Calculated properties

4H-SiC (P63mc), Si on C's site next to vanadium (V, which isn't a vacancy) on Si's site, 4H polytype, charge +2, Cs symmetry, local vibrational mode: the highest of 5, mainly a stretch of C-Si / HSE06 at r²SCAN's lattice (remark: may lie within the host's longitudinal optical band) / harmonic wavenumber: 1001 cm-1
α-CaF2, N atom occupying a F lattice site / DD-RSH-CAM (remark: the host's gap may be too wide) / transition level above valence band (+2/+1): 5.00 eV / transition level below conduction band (+2/+1): 8.35 eV / transition level above valence band (+1/0): 6.05 eV / transition level below conduction band (+1/0): 7.29 eV / transition level above valence band (0/-1): 8.92 eV / transition level below conduction band (0/-1): 4.43 eV
interstitial-type H defect near the boundary of non-crystalline Al2O3 on non-crystalline InGa3Zn2O8, 0.6 Å into the amorphous InGa3Zn2O8 from interface 1, bonded to 1 O at charge +1, bonded to 1 Ga + 1 Zn at charge -1 / HSE (remark: one site in one model; a metastable level; the glass itself may hold the carrier; the H stays a proton, with its electrons on the stack's own atoms; not converged with the cell's size; its depth differs with its charge; this method missed its lab check; includes rebonding) / mass-weighted displacement ΔQ between the charge states (0/-1): 23.7 amu^½ Å
amorphous InGaZnO4 of low density (4.75 g/cm³), Ga atom (bonded to 4 O; 2.92 Å from the defect) at interstitial H (charge -1; as a hydroxyl; nearest metals Zn at 2.5 Å, In at 2.7 Å, In at 2.7 Å, Ga at 2.9 Å and Ga at 3.6 Å) / HSE06 on r²SCAN geometries (remark: such values missed their lab check; a learned potential made the glass; it may ionize in a larger cell; metals trap two of the electrons, and in HSE06 such forms are almost never as stable as charge +1) / quadrupole coupling C_Q of ⁷¹Ga: 24.2 MHz